First-principles data

Formula & System & Functional & Remark & Molecular E$_{ads}$, negative for exothermic adsorption [eV] \\
\hline
methyl-functionalized amorphous SiO$_2$ (model of SiOCH) with 2.8 Si-CH$_3$/nm² and 1.4 OH/nm² & TaCl5 adsorbed, lateral cell area: 1.45 nm² & optB88-vdW//r2SCAN+rVV10 & not checked against measurements; one patch of a glass that a learned potential made; the slab may have a lower form & -1.02 \\